Computed values

Molybdenum at the zirconium position in baddeleyite (ZrO2) was studied in hybrid DFT (HSE06), where its upper limit of the stable charge-state range equals 2 e and its minimum stable charge state equals -1 e.
H_i in the interfacial region of HfO2 on Si(001) (0.1 Å into the amorphous HfO2 from interface 2, the lower (001) face of Si against HfO2, bonded to 2 Si at charge +1, bonded to 1 Si at charge -1) was studied in hybrid DFT (HSE06) (remark: one site in one model), where its net spin moment, q = -1 equals 0.00 μB, its distance from the H atom to its nearest bonded neighbor, Si, in the -1 charge state equals 1.494 Å and its atomic charge of H in the intrinsic atomic orbital basis, charge state -1 equals -0.09 e.